Ru(EtCp)2 adsorbed on hydroxylated hexagonal La2O3(0001), with 10.0 OH per nm², 0.83 intact molecules per nm² | r2SCAN+rVV10 (remark: one of several forms of this termination; the surface is metastable, as it has a lower form) | shortest interfacial H-La bond, adsorbate H to substrate La: 2.89 Å | largest Ru-C bond length change, adsorbed minus free molecule: 0.020 Å